Calculated properties

the reaction CH3CHCH2NCH3* → CH3CHCHNCH3* + H* on Al/Cu-terminated θ-CuAl2(101) was studied in r2SCAN+rVV10//rev-vdW-DF2 (remark: the same calculation in rev-vdW-DF2 missed its lab check; the surface itself rearranges), where its activation energy (Ea) relative to the adsorbed reactant state equals 1.30 eV. the reaction Ir(CH2CHCHCH2)(Cp)* → Ir(Cp)* + CH2CHCHCH2* on Ir(211) precovered with 7.7 CO per nm² (1.82 nm² cell) was studied in optB88-vdW//rev-vdW-DF2 (remark: the same calculation in rev-vdW-DF2 missed its lab check on clean surfaces' barriers; the saddle has no imaginary mode on a rigid slab), where its activation energy (Ea) relative to the adsorbed reactant state equals 0.29 eV, its TS energy vs. gas-phase reactant equals -2.66 eV and its ΔΔE_TS (covered − clean, each vs. gas phase) equals 1.46 eV. Within RPBE//rev-vdW-DF2, the reaction Al(N(CH3)2)(MeCp)* → Al(MeCp)* + N(CH3)2* on Al-terminated D023-ZrAl3(110) is found to have an activation energy (Ea) relative to the adsorbed reactant state of 0.65 eV. the decomposition of chemisorbed or physisorbed Hf(NH3)Br4 to surface-bound Hf(NH2)Br4 and H on Hf/N-terminated HfN(100) was studied in RPBE//rev-vdW-DF2 (remark: a much lower path may exist), where its activation energy (Ea) relative to the adsorbed reactant state equals 1.73 eV. Within RPBE//rev-vdW-DF2, the decomposition of chemisorbed or physisorbed CH3CH(CH3)CH(CH3)CH3 to surface-bound CH3CH(CH3)C(CH3)CH3 and H on Al/Ru-terminated RuAl(110) (remark: the reactant is unbound in this method, so this means little) is found to have an activation energy (Ea) relative to the adsorbed reactant state of 1.27 eV. Within optB88-vdW//rev-vdW-DF2, the bond scission of adsorbed CH2CHCHC that gives CHCHCHC* and H* on rhodium (100) (remark: the same calculation in rev-vdW-DF2 missed its lab check) is found to have an activation energy (Ea) relative to the adsorbed reactant state of 0.41 eV. Within optB88-vdW//rev-vdW-DF2, Zn(C2H5)2* → Zn(C2H5)* + C2H5* on Ru(0001) precovered with 9.8 O atoms/nm² (1.02 nm² cell) (remark: the same calculation in rev-vdW-DF2 missed its lab check on clean surfaces' barriers; it may split as it lands) is found to have an activation energy (Ea) relative to the adsorbed reactant state of 0.05 eV. the reaction MoOCl4* → MoOCl3* + Cl* on Mo(321) precovered with 16.2 B per nm² (1.11 nm² cell) was studied in RPBE//rev-vdW-DF2 (remark: it may split as it lands; the search may have missed a lower arrangement of the layer; the top lies below the separated reactants or products), where its activation energy (Ea) relative to the adsorbed reactant state equals -0.03 eV. Within rev-vdW-DF2, cleavage of SiH3N(CH3)2* into SiH2N(CH3)2* + H* on a tetragonal WSi2(112) slab terminated by Si and pre-covered by 4.0 N(CH3)2 per nm² (1.24 nm² cell) (remark: this method missed its lab check on clean surfaces' barriers) is found to have an activation energy (Ea) relative to the adsorbed reactant state of 1.30 eV and a TS energy vs. gas-phase reactant of 0.92 eV. the reaction Ru(Me-amd)2(CO)2* → Ru(CH3NC(CH3)NCH2)(Me-amd)(CO)2* + H* on Ru/Si-terminated CsCl-type RuSi(110) (Me-amd: N,N'-dimethylacetamidinate) was studied in rev-vdW-DF2 (remark: this method missed its lab check; the barrier may be too low, as DFT didn't follow the whole path), where its activation energy (Ea) relative to the adsorbed reactant state equals 1.01 eV and its TS energy vs. gas-phase reactant equals -0.28 eV. Within rev-vdW-DF2, the reaction Ti(CH3)2Cp2* → Ti(cyclo[CCHCHCHCH])(CH3)2(Cp)* + H* on Si-terminated C54-TiSi2(111) precovered with 2.8 (Cp) per nm² (1.82 nm² cell) (remark: this method missed its lab check on clean surfaces' barriers; the surface itself rearranges) is found to have an activation energy (Ea) relative to the adsorbed reactant state of 1.51 eV, a TS energy vs. gas-phase reactant of 0.76 eV and a ΔΔE_TS (covered − clean, each vs. gas phase) of 0.46 eV. Within RPBE//rev-vdW-DF2, dissociation of adsorbed SiF3N(CH3)2 into SiF2N(CH3)2* and F* on Si-terminated Mo5Si3(110) (remark: the reactant is unbound in this method, so this means little) is found to have an activation energy (Ea) relative to the adsorbed reactant state of 1.38 eV.